First-principles data

## plasma-free ALD of Ir metal on Ir(111) by successive pulses of IrH(PF3)4, NH3 and H2, doses: 10 Pa for 2 s then 100 Pa for 10 s then 100 Pa for 10 s, with 5 s purges
a mean-field microkinetic model on r2SCAN+rVV10//rev-vdW-DF2 (worse than guessing on published processes) results
remark: this model missed its lab check; unlimited, CVD-like growth from an endless supply of gas
net number of Ir atoms deposited per unit area per cycle at 100 °C: 0.20 atoms/nm²